First-principles data

Ca2Au6Ge (calcium gold germanide) (space group No. 164); DFT-HSE06; theoretical band gap 0.00 eV
C7H6ClN5Zn (space group P21/c); DFT-HSE06; theoretical band gap 5.21 eV
MgCo2Mn2O8 (magnesium cobalt manganese oxide) (space group No. 44); DFT-HSE06; theoretical band gap 3.17 eV
Rb2PaCl4F2 (space group No. 12); DFT-HSE06; theoretical band gap 3.35 eV
intermetallic BaSr3Ga (space group No. 12); DFT-r2SCAN; theoretical band gap 0.00 eV
Li2WO3(TeO3) (space group No. 14); DFT-HSE06; theoretical band gap 4.92 eV
CaO3 (calcium oxide) (space group No. 41); GW (G0W0 from r2SCAN); theoretical band gap 6.03 eV
SrPb2NpO8 (strontium lead neptunium oxide) (space group No. 65); DFT-HSE06; theoretical band gap 2.14 eV
SnS2O6F2 (space group No. 14); DFT-HSE06; theoretical band gap 5.62 eV
intermetallic LaAuGa3 (space group No. 63); DFT-r2SCAN; theoretical band gap 0.00 eV
CeTaO4Br (space group No. 12); DFT-HSE06; theoretical band gap 1.70 eV
Hg3Se2Br2 (space group C2/m); DFT-HSE06; theoretical band gap 2.32 eV [observed: band gap 2.22 eV (direct)]